DFT results

With GGA-PBEsol, we obtain for the HfNb<sub>4</sub>C<sub>3</sub>NH(10-1) surface in #8 a surface energy γ of 2.42 J m-2.
With r²SCAN, we obtain for the LiIrAl<sub>2</sub>(331) surface in #225 a surface energy γ of 1.49 J m-2.
Calculations on the (110) surface of AgCuI2 in I-42d with r²SCAN+rVV10 (remark: perhaps lowered by a distortion) yield a surface energy γ of 0.19 J m-2.
With r²SCAN, we obtain for the Zn<sub>4</sub>PSeSBr(110) surface in #82 a surface energy γ of 0.67 J m-2.
With r²SCAN, we obtain for the FePd(100) surface in #129 a surface energy γ of 1.94 J m-2.
With r²SCAN, we obtain for the (10-10) surface of Sc2Ti3B2C4 in P63/mmc a surface energy γ of 2.54 J m-2.
Calculations on the Na<sub>2</sub>ScInS<sub>4</sub>(20-1) surface in #10 with r²SCAN+rVV10 yield a surface energy γ of 0.72 J m-2.
Calculations on the (111) surface of KNaLa2V2O8 in P21/m with r²SCAN (remark: perhaps lowered by a distortion) yield a surface energy γ of 0.66 J m-2.